First-principles data

According to r2SCAN, the (110) surface of cubic intermetallic Ni7Al [Fm-3m] has a γ_surf of 2.43 J/m^2.

According to r2SCAN, orthorhombic Br1 Cl1 F8 Rb2 [Immm] has a density ρ of 3.55 g/cm³, a formation energy with respect to competing phases of 22 meV/atom and a cohesive energy of 2.57 eV/atom.

At the DD-RSH-CAM with spin-orbit coupling level, orthorhombic LaGaO3 [Pnma] shows a calculated smallest vertical gap relative to the band gap E_g, both from DD-RSH-CAM of 0.06 eV.

At the r2SCAN level, hexagonal B6 N4 O3 [P-62m] shows a bulk modulus B of 78 GPa.

At the r2SCAN level, monoclinic intermetallic WPt3 [C2/m] (elements: metals) shows a lowest antisite pair formation energy of -0.04 eV.

According to r2SCAN, orthorhombic intermetallic YbIrGa [Pnma] has a cell volume per atom of 18.6 Å^3/atom.

At the r2SCAN level, hexagonal C2 Hf3 Si1 [P63/mmc] shows a formation energy from the elements of -0.95 eV/atom.

At the r2SCAN level, tetragonal Ba2AgGaO4 (barium silver gallium oxide) [P4/mmm] shows a net spin moment of 0.00 μ_B/atom.

At the HSE06 level, monoclinic K2CdThS4 (potassium cadmium thorium sulfide) [P2/m] shows a calculated energy gap of 2.93 eV.

According to r²SCAN+U, the (100) surface of monoclinic Cu2Ti4O9 (copper titanium oxide) [C2/m] (on: cation) has an energy change upon CO adsorption on a metal or metalloid ion of -1.46 eV, an energy change upon H2O adsorption on a metal or metalloid ion of -0.83 eV and a relative energy of adsorption ΔE_ad(CO) − ΔE_ad(H2O) at a surface metal or metalloid ion of -0.63 eV.

At the r²SCAN+rVV10 level, tetragonal Bi30 Ge1 In32 Te1 [P4mm] shows a cell volume per atom of 30.4 Å^3/atom.

According to r2SCAN, orthorhombic F2 In2 O4 Si1 [Pnma] has a bulk modulus B of 146 GPa.

At the r2SCAN level, the (001) surface of monoclinic Ca2Rh3Ir3B4 (calcium rhodium iridium boride) [P2/m] shows a γ_surf of 2.23 J/m^2.

According to r2SCAN, alpha-La2W2O9 has a density ρ of 7.47 g/cm³, a formation energy with respect to competing phases of -24 meV/atom and a cohesive energy of 6.83 eV/atom.

According to r2SCAN, alpha-GaAsO4 has a net spin moment of 0.00 μ_B/atom.

At the r2SCAN level, shandite-type Co3InSnS2 shows a modulus of rigidity of 72 GPa and an E of 178 GPa.

According to r2SCAN, the (11-20) surface of trigonal intermetallic PdPtIn2 [P-3m1] has a WF of 4.28 eV.

According to r2SCAN, hexagonal Mn2AlB (manganese aluminum boride) [P63/mmc] has a modulus of rigidity of 88 GPa and an E of 206 GPa.

At the r²SCAN+rVV10 level, the (11-20) surface of hexagonal CeThO4 (cerium thorium oxide) [P63mc] shows a γ_surf of 1.18 J/m^2.

According to r²SCAN, against HSE06's band edges, interstitial H in orthorhombic Mg12 S11 Te1 [Pmmm] has a defect formation energy of interstitial hydrogen in the +1 charge state for E_F at the top of the valence band of 1.26 eV.

According to r2SCAN, monoclinic Sc4TiTaC5 (scandium titanium tantalum carbide) [C2] (remark: the magnetic order is undecided) has a largest atom-resolved magnetic moment of 0.05 μB, a saturation magnetisation μ_0M_s of 0.08 T and an absolute DOS spin polarization at E_F of 65 %.

According to r2SCAN, the (30-32) surface of hexagonal Ti2TaB6 (titanium tantalum boride) [P6/mmm] has a γ_surf of 2.86 J/m^2.

According to DD-r²SCANH with spin-orbit coupling, tetragonal As1 Nb1 O5 [P4/n] has an E_g^dir − E_g (DD-r2SCANH) of 0.22 eV.

At the r2SCAN level, the (110) surface of Sc2RuGa [Fm-3m] shows a γ_surf of 1.54 J/m^2.